Computed values

| crystal | space group | system | method | remark | result |
|---|---|---|---|---|---|
| aluminum nitride | P63mc, No. 186 | ordered alloy with yttrium at a site fraction x = 1/6 on the aluminum sublattice, wurtzite, charge-neutral Al5YN6 supercell, space group P31m, uniaxial tension along [0001], other stress components relaxed | DFT-r2SCAN | on a coarse k-mesh that may miss the band edges | band gap (from the highest filled to the lowest empty level, so zero if the guest adds carriers, at r2SCAN's highest stress) 3.14 eV |
| gas-phase ion-pair formation e⁻ + CH2(SiMe3)2 → (CH3)3SiCHSi(CH3)3⁺ (rearranged) + H⁻ + e⁻ | - | parent molecule: bis(trimethylsilyl)methane | B2GP-PLYP-D3(BJ)//ωB97X-D3(BJ) | not checked against measurements | thermochemical threshold energy at 0 K 9.67 eV |
| monoclinic zirconium dioxide | P21/c, No. 14 | (Vac_Zr–Vac_O) defect complex, charge -1, spin 1/2, on the O site with 3 Zr at a mean 2.09 Å, about C1 symmetry, nucleus: Zr with 7 O at 2.04 to 2.28 Å, 4.55 Å from the atom with the most spin | PBEsol on HSE06 geometries | this charge is never the stable one | quadrupole coupling eQVzz/h of ⁹¹Zr -23.5 MHz; net spin on the atom (in its Voronoi cell) 0.000 electrons |
| thermal ALD, film: IrAl, starting surface: IrAl(110), mixed Al/Ir termination, pulse sequence: Ir(CH2CHCH2)(CO)3, AlCl3, H2 | - | doses: 10 Pa for 2 s then 100 Pa for 10 s then 100 Pa for 10 s, with 5 s purges | a mean-field microkinetic model on RPBE//rev-vdW-DF2 (worse than guessing on published processes) | this model missed its lab check; growth from the precursor alone may be false; the model has no sink for the precursor's carbon, so any that stays limits growth; self-limited growth, off the film's composition; growth that counts as self-limited may still rise with the dose | net Al growth per cycle (400 °C) 0.00 atoms/nm²; net Ir growth per cycle (400 °C) 7.1 atoms/nm² |
| formation of [PtCl3(OH)3]²⁻ from [PtCl2(OH)4]²⁻, Cl⁻ and H⁺ in aqueous solution with release of H2O | - | - | DLPNO-CCSD(T)/CBS//B3LYP-D4 plus ωB97M-V/SMD solvation with no outer waters and a literature proton hydration energy | not checked against measurements, and ωB97M-V/SMD's mean absolute error on binding constants is 8.1 log units | log10 of the equilibrium constant at 25 °C 16.0 |
| aqueous cleavage of the Si-O bond of Si(SiH3)3-OH (a cluster model of silicon) by F⁻ | - | extra explicit waters: 3, etchant: 1 M, mechanism: associative | ωB97M-V/C-PCM//B3LYP-D4 | this method missed its lab check; the change with temperature is unreliable | log10 of the Eyring rate per bond in s⁻¹ (80 °C, 1 mol/L of etchant) -0.1 |
| zinc-blende SiGe | - | vanadium at an interstitial site, atomically ordered alloy, net magnetization 2 μB/cell (q = +1), 1 μB/cell (q = 0), metastable structure at q = +1 | DD-r²SCAN + one-dimensional multiphonon theory with HSE06 coupling | the spin is unsure; from an extrapolated curve; near or past the s-wave limit, so it only shows fast capture; such values missed their lab check badly, and real capture can be far faster | direct multiphonon capture cross-section at 300 K (electron capture at charge +1) 1.4e-14 cm² |
| aqueous-phase Si–N bond breaking by H3PO4 in silicon nitride modeled by the Si(NH2)F2-N(SiH3)2 cluster | - | extra explicit waters: 3, etchant: 1 M, mechanism: associative | LC-ωPBE-D3(BJ)/SMD//B3LYP-D4 | this method missed its lab check; the change with temperature is unreliable; ωB97M-V's Si-N barriers are far below those from measured etch rates | log10 of the Eyring rate per bond in s⁻¹ (80 °C, 1 mol/L of etchant) 5.8; log10 of the Eyring rate per bond in s⁻¹ (160 °C, 1 mol/L of etchant) 5.0 |